formula	symmetry	case	functional	remark	result
Mn16GaGe	C2/m	-	DFT (LDA)	-	D(E) averaged from about 0.4 eV below to about 0.4 eV above E$_{F}$ 1.249 states/eV per atom
MgCu$_{5}$O$_{6}$	P4mm, No. 99	external pressure of 3 GPa	r2SCAN+rVV10	-	D(E) averaged from about 0.4 eV below to about 0.4 eV above E$_{F}$ 0.382 states/eV per atom
CoGe$_{2}$	Cmce, No. 64	-	WC	-	D(E) averaged from about 0.4 eV below to about 0.4 eV above E$_{F}$ 0.462 states/eV per atom
MgLaIrGe$_{2}$	F222, No. 22	F222 site ordering	DFT (r2SCAN)	-	D(E) averaged from about 0.4 eV below to about 0.4 eV above E$_{F}$ 0.442 states/eV per atom; configurational energy (I-4m2 ordering taken as zero) 27.11 meV per atom
Ti$_{4}$Ag$_{3}$Au$_{5}$	I4mm, No. 107	40% unlike-species pairs, I4mm ordering	vdW-DF3-opt2	-	D(E) averaged from about 0.4 eV below to about 0.4 eV above E$_{F}$ 0.455 states/eV per atom
Ta$_{3}$Y$_{2}$S$_{6}$	R32, No. 155	-	DFT (PBEsol)	-	D(E) averaged from about 0.4 eV below to about 0.4 eV above E$_{F}$ 0.582 states/eV per atom
ordered Co$_{2}$Sn$_{0.5}$Ge$_{0.5}$	Pmc2$_{1}$, No. 26	-	DFT (PBEsol)	-	D(E) averaged from about 0.4 eV below to about 0.4 eV above E$_{F}$ 1.193 states/eV per atom; spin polarization P close to the Fermi level -35.79 %; maximum site-projected spin moment 0.816 Bohr magnetons
Ag$_{8}$In$_{3}$	C2/m, No. 12	-	BEEF-vdW	-	D(E) averaged from about 0.4 eV below to about 0.4 eV above E$_{F}$ 0.280 states/eV per atom
ordered Ag$_{4}$Al$_{1.5}$Ga$_{1.5}$	Pm, No. 6	29% unlike-species pairs, Pm ordering	DFT (LDA)	-	D(E) averaged from about 0.4 eV below to about 0.4 eV above E$_{F}$ 0.287 states/eV per atom
Sr$_{3}$MnFeO$_{7}$	Cmcm, No. 63	-	DFT (PBEsol)	not the ground state	D(E) averaged from about 0.4 eV below to about 0.4 eV above E$_{F}$ 0.251 states/eV per atom; spin polarization P close to the Fermi level -9.55 %; VRH shear modulus G 80.11 GPa; polycrystalline Young's modulus (Hill) 201.0 GPa; maximum site-projected spin moment 2.658 Bohr magnetons; configurational energy (I4mm ordering taken as zero) 5.704 meV per atom
NbW$_{3}$Se$_{7}$Te	P3m1, No. 156	ε_[1-100] = -1.5%, uniaxial	GFN1-xTB (tight binding)	-	D(E) averaged from about 0.4 eV below to about 0.4 eV above E$_{F}$ 0.374 states/eV per atom
TlInSn$_{2}$Bi$_{2}$	Cm, No. 8	-	mBEEF	doubtful	D(E) averaged from about 0.4 eV below to about 0.4 eV above E$_{F}$ 0.463 states/eV per atom
Sr$_{9}$Cd$_{4}$Bi$_{9}$	Pbam, No. 55	(010)-plane biaxial strain: -1%	DFT (r2SCAN)	-	D(E) averaged from about 0.4 eV below to about 0.4 eV above E$_{F}$ 0.264 states/eV per atom; E(ε) − E(0) 1.341 meV per atom; ⟨σ$_{∥}$⟩ (tension positive) -0.656 GPa
BaMgZnGa$_{2}$	F222, No. 22	-	DFT (PBEsol)	-	D(E) averaged from about 0.4 eV below to about 0.4 eV above E$_{F}$ 0.459 states/eV per atom; configurational energy (I-4m2 ordering taken as zero) -5.600 meV per atom
β-NbPt$_{3}$	-	-	hybrid DFT (HSE06)	-	D(E) averaged from about 0.4 eV below to about 0.4 eV above E$_{F}$ 0.318 states/eV per atom
SnSi$_{6}$CGe$_{6}$	R3m, No. 160	-	GFN1-xTB (tight binding)	-	D(E) averaged from about 0.4 eV below to about 0.4 eV above E$_{F}$ 0.106 states/eV per atom